Simulation summary

Crystal  Space group  Case  lab value  Method  Result
BaGdF5  C2/c  -  -  PBE  density 4.85 g/cm³; energy above competing phases 74 meV/atom; cohesive energy 5.55 eV/atom
Rb2BeCo2O4  P42/nnm  -  -  r²SCAN  net moment 0.00 μB/atom
Ba2Ni3Sb4  C2/c  -  -  PBE  energy of formation -0.57 eV/atom
MnAs2O6  P-31m  -  -  G0W0@r2SCAN  least direct gap within one spin by G0W0 from r2SCAN 4.25 eV; splitting of the conduction edge between the spins by G0W0 from r2SCAN 0.00 eV; band gap by G0W0 from r2SCAN 4.25 eV; splitting of the valence edge between the spins by G0W0 from r2SCAN 0.00 eV
antifluorite Ca2Sn  -  -  Ca2Sn (Pnma): density 3.47 g/cm³ (single crystal, 273 K)  PBE  density 3.04 g/cm³; cohesive energy 2.95 eV/atom
Li2Pt  P6/mmm  -  -  the RPA on formation and cohesion (on PBEsol's orbitals)  formation energy by the RPA -0.51 eV per atom
AlWO4  C2/m  -  -  r2SCAN+rVV10  calculated least direct gap 1.45 eV
ScCrO3  R3c  -  -  PBE  density 4.50 g/cm³; energy above competing phases 45 meV/atom; cohesive energy 6.24 eV/atom
Ra2BiCoO6  C2/m  -  -  r2SCAN+U  volume 15.4 Å³/atom
LaNiPdP2  I-4m2  non-spin-polarized  -  r²SCAN  energy of formation -1.02 eV/atom
Cs2NaLaBr6  I4/m  -  -  HSEsol  energy of formation -2.04 eV/atom
Lu2OsIr3B4  C2  -  -  r²SCAN  bulk modulus 206 GPa